GGA-PBEsol predicts that YAgSb2 (space group P4/nmm) has a square-wire resistivity ρ (w = 8 nm, T = 300 K) of 35.7 μΩ-cm.